Calculated properties

We ran GGA-PBEsol on Hf substituting for Ti in ScTiIrCo [F-43m] (1 in 8) and found that its near-Fermi-level density of states (DOS, window half-width ≈ 0.4 eV) is 0.669 states/eV per atom, its spin polarization near the Fermi level is 17.98 %, its net spin magnetic moment per cell is 7.479 Bohr magnetons and its largest on-site spin moment is 1.022 Bohr magnetons. We ran r²SCAN on the point defect $\mathrm{Al_{Mg}}$ in MgV$_2$O$_4$ [Imma, no. 74] (sublattice concentration 1/4) and found that its near-Fermi-level density of states (DOS, window half-width ≈ 0.4 eV) is 0.273 states/eV per atom, its spin polarization near the Fermi level is 99.99 %, its net spin magnetic moment per cell is 17 Bohr magnetons and its largest on-site spin moment is 1.867 Bohr magnetons. When the point defect $\mathrm{Ge_{Al}}$ (next to 8 Al, 2 Nb and 2 Ta) in TaNbMoAl$_9$ [Fmm2, no. 42] (sublattice concentration 1/27) is calculated with HSE06, the near-Fermi-level density of states (DOS, window half-width ≈ 0.4 eV) is 0.301 states/eV per atom. We ran GGA-PBEsol on Ca$_6$Ag$_{16}$N [Im$\bar{3}$m, no. 229] and found that its near-Fermi-level density of states (DOS, window half-width ≈ 0.4 eV) is 0.370 states/eV per atom. We ran AM05 on Sc4SeS3 [Pm-3m] and found that its near-Fermi-level density of states (DOS, window half-width ≈ 0.4 eV) is 0.580 states/eV per atom. We ran GGA-PBEsol on the neutral point defect $\mathrm{Ti_{Nb}}$ (next to 1 Nb, 8 Ru, 1 Ta and 4 Ti) in TiTa$_2$Nb$_3$Ru$_6$ [I4mm, no. 107] (simulation box of 24 atoms) (remark: doubtful: the average over energy may be far from the value at the Fermi level itself, and can even change the other way) and found that its near-Fermi-level density of states (DOS, window half-width ≈ 0.4 eV) is 0.745 states/eV per atom. When the neutral point defect $\mathrm{Sc_{Hf}}$ in ScHf$_2$Co$_4$Si$_4$ [C2/m, no. 12] (simulation box of 33 atoms) is calculated with GGA-PBEsol (remark: doubtful: it relaxed to a cell whose proportions differ from the given one's by over 8%), the near-Fermi-level density of states (DOS, window half-width ≈ 0.4 eV) is 0.649 states/eV per atom. When NbMnPd$_{14}$ [P4/mmm, no. 123] is calculated with rMS-RPBEl, the near-Fermi-level density of states (DOS, window half-width ≈ 0.4 eV) is 1.015 states/eV per atom, the spin polarization near the Fermi level is -2.66 % and the largest on-site spin moment is 4.074 Bohr magnetons. We ran LDA on a neutral H interstitial in Sc5Ge3 [Fmmm] (32-atom cell) and found that its near-Fermi-level density of states (DOS, window half-width ≈ 0.4 eV) is 1.027 states/eV per atom. We ran HISS on the neutral point defect $\mathrm{In_{i}}$ in La$_{12}$Y$_3$In [P4/mmm, no. 123] (simulation box of 32 atoms) and found that its near-Fermi-level density of states (DOS, window half-width ≈ 0.4 eV) is 0.968 states/eV per atom. We ran GGA-PBEsol on Nb$_3$V$_2$N$_5$ [P$\bar{6}$m2, no. 187] and found that its near-Fermi-level density of states (DOS, window half-width ≈ 0.4 eV) is 0.207 states/eV per atom. When the neutral point defect $\mathrm{B_{i}}$ in CaLa$_2$Si$_2$ [P4/mbm, no. 127] (simulation box of 30 atoms) is calculated with GGA-PBEsol, the near-Fermi-level density of states (DOS, window half-width ≈ 0.4 eV) is 0.550 states/eV per atom.